Within r²SCAN+U, Co₂CrOsO₆ (R3̄, No. 148) is found to have a density of 7.32 g/cm³ and an energy above competing phases of 70 meV/atom.

RaOs₂O₆ (P1̄, No. 2) was studied in r2SCAN, where its formation energy equals -1.66 eV/atom.